DFT results

At the r2SCANh level, BiPt2SbSc2 [No. 115] (remark: doubtful: it includes the strain energy of another functional's geometry) shows a mixing energy relative to ScPtSb and ScPtBi in the F-43m structure of 1.918 meV/atom.